First-principles data

AlP (R-3m)
functional: PBE+D3(BJ)
Hill shear modulus: 43.23 GPa
aggregate Young's modulus Y (VRH): 109.8 GPa
C11: 143.4 GPa
C12: 49.21 GPa
C13: 37.71 GPa

rock-salt PbSe (Fm-3m)
functional: LAK
calculated smallest direct gap: 1.160 eV
expt.: smallest direct gap 0.29 eV (rocksalt, 300 K, direct)